Calculated properties

r2SCAN molecular dynamics predicts that the recoil ejection of N from the surface of initially adsorbate-free Mo(110) slab with N added at an areal density of 10.7 nm⁻² (N atom 0.33 Å below the topmost atom, with 3 N-Mo bonds to the surface, 10.2 eV recoil along the outward surface normal, 0.84 nm² cell, 0 K, single trajectory) has a maximum attractive force on the departing N atom of 4.16 eV/Å, a vertical rise Δz of N at maximum force of 1.42 Å, a polar angle of the outgoing velocity as the N comes free of 57 °, a surface-parallel component of the N kinetic energy at escape of 1.46 eV, an instantaneous kinetic energy of the substrate atoms as the N breaks clear of 0.45 eV and a max atomic displacement (slab atoms, at the time of N escape) of 0.47 Å.